| compound | space group | system | theory | remark | result |
|---|---|---|---|---|---|
| Si6GeC3Sn2 | P1 | - | DFT (PBEsol) | - | ρ_calc 4.122 g/cm3; ⟨d_NN⟩ 1.932 Å; lattice parameter along the a axis 6.193 Å; cell parameter along the b axis 6.251 Å; c 6.396 Å; average distance from Ge to its 4 nearest neighbors 2.389 Å |
| InAlN2 | Pna21 | (010) surface, 13.3 Å film | DFT (PBEsol) | - | EA 4.3 eV |
| Ge3N8Si3 | R-3m, no. 166 | neutral Ge_Si defect (4-fold site), 28-atom supercell | DFT (PBE) | - | mean outward relaxation of the nearest neighbours around the defect 0.071 Å; largest atomic shift in the host crystal 0.082 Å |
| 3R-NbSe2 | - | - | DFT (PBE) | doubtful: it includes the strain energy of another functional's geometry | formation energy -0.8 eV atom⁻¹ |